Calculated properties

We ran HSE06 on O/Ir(111) at +0.8% strain and found that its adsorption energy ΔE_O at θ = 1/4 ML is -1.24 eV, its ΔE_ads(O, 1/4 → 1/2 ML) is -1.27 eV, its O adsorption energy (θ = 1/2 → 1 ML) is -0.512 eV and its Δφ(θ = 1/4 ML) is 0.60 eV.